Simulation summary

We ran AM05 on the Ru(Y) defect in monoclinic Y2C3N6 [C2/m] (substituted fraction x = 1/6) (remark: doubtful: it includes the strain energy of another functional's geometry) and found that its substitution energy is 8.28 eV.
We ran BEEF-vdW on the Au(Rh) defect in tetragonal CaRh2P2 [I4/mmm] (substituted fraction x = 1/10) (remark: doubtful: it includes the strain energy of another functional's geometry) and found that its substitution energy is 1.89 eV.
When the Ag(In) defect in tetragonal Pt9ZnIn2 [P4/mmm] (substituted fraction x = 1/4) is calculated with DFT (r2SCAN), the substitution energy is 1.93 eV.
When the B(In) defect (site 2 of 2) in trigonal In2GaAl3As6 [P3m1] (substituted fraction x = 1/8) is calculated with DFT (r2SCAN), the substitution energy is 1.57 eV.
We ran DFT-LDA on the Pb(In) defect (site 5 of 6) in triclinic In6PAs2Sb3 [P1] (substituted fraction x = 1/12) (remark: doubtful) and found that its substitution energy is 0.79 eV.
We ran PET-OMat-S (machine-learned potential) on the Sc(Ta) defect in orthorhombic lanthanum orthotantalate (substituted fraction x = 1/4) and found that its substitution energy is 3.86 eV.
When the Bi(Zn) defect (site 1 of 3) in triclinic HgZnTe2 [P1] (substituted fraction x = 1/6) is calculated with PET-OMAD-S+D3(BJ) (machine-learned potential), the substitution energy is 1.03 eV.
We ran hybrid DFT (HSE06) on the Zn(Ag) defect (13-fold site) in hexagonal Ag2Sn [P-62m] (substituted fraction x = 1/18) and found that its substitution energy is 0.32 eV.
When the Si(Al) defect in rhombohedral InAlO2 [R-3m] (substituted fraction x = 1/7) is calculated with PET-OMAD-S (machine-learned potential), the substitution energy is 0.59 eV.
We ran r2SCAN+SOC on Te substituting for Se in BaAg2SnS2Se2 [C2] (1 in 8) (remark: doubtful: it includes the strain energy of another functional's geometry) and found that its substitution energy is 0.61 eV.
When the In(Pd) defect (site 2 of 3) in rhombohedral RhPd3Te6 [R3] (substituted fraction x = 1/12) is calculated with vdW-DF2 (remark: doubtful: it includes the strain energy of another functional's geometry), the substitution energy is -0.20 eV.
When Ga substituting for Zr in Co2ZrSi2 [I4/mmm] (1 in 5) is calculated with hybrid DFT (HSE06), the substitution energy is 4.33 eV.